First-principles data

PbSnSSe (space group Cm), As substituting for S (site 1 of 2), 1 in 9 by r2SCAN meta-GGA (remark: doubtful) -> substitution energy E_sub 1.2 eV
ordered Cd₀.₂Zn₀.₈Se₀.₂Te₀.₈ (space group Imm2), (100)-oriented surface, 6.4 Å film by HSEsol -> calculated minimum direct band gap 2.506 eV
CaAlSi (space group I4₁md), (100)-oriented surface, 8.4 Å film by DFT (PBEsol) -> average nearest-neighbor distance 2.651 Å, slab thickness d between the centres of the outermost atoms 6.920 Å, shortest interatomic contact 2.409 Å
NbRu₂Cu (space group P4/mmm), V(Ru)⁰ center, 32-atom cell by r2SCAN meta-GGA -> average outward relaxation of the first-neighbor shell around the defect -0.013 Å, maximum displacement of a host atom from its unrelaxed position 0.092 Å